DFT results

Compound & Symmetry & System & Method & Remark & net spin magnetization integrated over the cell [μ_B] & max. atomic spin moment ms [μ_B] \\
\hline
stannite Cu2S4SiZn & I-42m & substitutional In impurity at the Zn site, 1 out of 4 & DFT-r2SCAN & doubtful & 0.111 & 0.029 \\
zircon-type O4ScV & - & substitutional Fe impurity at the vanadium site, 25% Fe substitution & r2SCAN+rVV10 & - & 3 & 2.142 \\
BaMnO6Pt & P312 & neutral O vacancy, 27 atoms/cell & DFT-r2SCAN & - & 5 & 2.427 \\
hexagonal BMg3N3 & - & substitutional Ge impurity at the B site, 16.7% Ge substitution & TASK & - & 1.022 & 0.254 \\